| formula | space group | functional | G-modulus [GPa] | Young's modulus [GPa] | transverse contraction ratio | calculated density [g/cm^3] | modulus of hydrostatic compression [GPa] | elastic anisotropy index Aᵁ | observed |
|---|---|---|---|---|---|---|---|---|---|
| MgFeCo2C | C2/m, no. 12 | DFT (r2SCAN) | 91.0 | 225 | 0.23 | 6.16 | 141 | 0.35 | - |
| ZrCoRhSn | F-43m, no. 216 | DFT (r2SCAN) | 70.4 | 185 | 0.32 | 9.37 | 169 | 0.63 | - |
| Ba2ZnHfS5 | Cmc21, no. 36 | r2SCAN+rVV10 | 27.7 | 70.5 | 0.27 | 5.09 | 50.8 | 0.68 | - |
| Sc8C3OS4 | R-3m, no. 166 | DFT (r2SCAN) | 98.2 | 237 | 0.20 | 3.76 | 134 | 0.04 | - |
| Dy3Ir3Ga8 | Immm, no. 71 | DFT (r2SCAN) | 61.4 | 156 | 0.27 | 10.8 | 111 | 0.19 | - |
| V2PtGa | P4/mmm, no. 123 | DFT (r2SCAN) | 45.3 | 124 | 0.37 | 10.6 | 165 | 20 | - |
| cubic perovskite BaGeO3 | - | DFT (r2SCAN) | 123 | 297 | 0.21 | 7.13 | 170 | 0.66 | BaGeO3 (hexagonal): density = 4.73 g/cm³ |
| Ni2Sc3B2N3 | I4/mmm, no. 139 | DFT (r2SCAN) | 125 | 314 | 0.26 | 5.07 | 214 | 0.32 | - |
| Ca6TaO8 | Fm-3m | DFT (r2SCAN) | 72.6 | 179 | 0.23 | 4.28 | 110 | 0.01 | - |
| Sr3Zn2In2Ge4 | P-3m1, no. 164 | DFT (r2SCAN) | 35.8 | 86.6 | 0.21 | 5.42 | 48.6 | 0.33 | - |
| Sr10Si6F | I-42m | DFT (r2SCAN) | 25.5 | 61.8 | 0.21 | 3.45 | 35.2 | 0.23 | - |
| Au2Ga | P21/m, no. 11 | DFT (r2SCAN) | 22.2 | 62.3 | 0.40 | 14 | 98.9 | 1.5 | - |
| Gd3In5 | Cmcm, no. 63 | DFT (r2SCAN) | 25.0 | 66.0 | 0.32 | 8.24 | 60.9 | 0.26 | - |
| C22H24CuN4O4 | P-1, no. 2 | r2SCAN+rVV10 | 5.9 | 15.4 | 0.30 | 1.57 | 11.7 | 6.6 | - |
| CaTa2Ru3 | P4/mmm | DFT (r2SCAN) | 85.6 | 216 | 0.26 | 11.4 | 149 | 0.31 | - |
| CaScPd | P4/nmm | DFT (r2SCAN) | 13.8 | 37.9 | 0.37 | 4.22 | 48.9 | 0.33 | - |
| ScGa2 | Cmmm | DFT (r2SCAN) | 60.0 | 145 | 0.21 | 5.78 | 81.8 | 0.10 | - |
| BaAg2Sn | R-3m, no. 166 | DFT (r2SCAN) | 20.9 | 53.8 | 0.29 | 6.85 | 40.1 | 0.89 | - |
| LiYCu2P2 | P-3m1, no. 164 | DFT (r2SCAN) | 61.9 | 152 | 0.23 | 5.27 | 89.1 | 1.4 | - |
| GdSF | P4/nmm, no. 129 | DFT (r2SCAN) | 58.1 | 148 | 0.28 | 6.86 | 111 | 0.10 | density = 6.85 g/cm³ (tetragonal PbFCl type, X-ray density) |
| SrRh2O4 | Pmmn, no. 59 | DFT (r2SCAN) | 51.9 | 138 | 0.33 | 6.33 | 135 | 1.0 | - |
| DyTiSi | P4/nmm, no. 129 | DFT (r2SCAN) | 60.1 | 149 | 0.24 | 6.43 | 94.7 | 0.71 | - |
| SrLaSe2 | P4/mmm | r2SCAN+rVV10 | 35.6 | 89.4 | 0.26 | 5.52 | 61.3 | 1.7 | - |
| Sr3Cu2Zn2As4 | P-3m1, no. 164 | DFT (r2SCAN) | 42.1 | 103 | 0.23 | 5.54 | 62.2 | 0.27 | - |
| ScInMo2O8 | P-3m1, no. 164 | r2SCAN+U | 18.9 | 48.6 | 0.29 | 3.73 | 33.0 | 1.0 | - |
| CaMg12 | I4/mmm, no. 139 | DFT (r2SCAN) | 24.6 | 60.3 | 0.23 | 1.74 | 36.6 | 0.13 | - |
| Ca3Rh4Ga4 | I-43m, no. 217 | DFT (r2SCAN) | 36.7 | 98.4 | 0.34 | 6.15 | 101 | 0.03 | - |
| Mg8IrAu2 | C2/m, no. 12 | DFT (r2SCAN) | 29.9 | 77.9 | 0.30 | 6.23 | 64.3 | 0.81 | - |
| Sc3RuGa2AlGe2 | Amm2, no. 38 | DFT (r2SCAN) | 72.8 | 179 | 0.23 | 5.82 | 109 | 0.18 | - |
| KYP2S6 | P-1 | DFT (r2SCAN) | 12.1 | 31.3 | 0.29 | 2.64 | 23.7 | 2.8 | - |
| AgSn5Sb4 | I4/mmm, no. 139 | r2SCAN+rVV10 | 20.2 | 54.3 | 0.35 | 7.18 | 58.9 | 7.4 | - |
| YFeRhGe2 | I-4m2, no. 119 | DFT (r2SCAN) | 48.6 | 129 | 0.33 | 7.58 | 127 | 0.11 | - |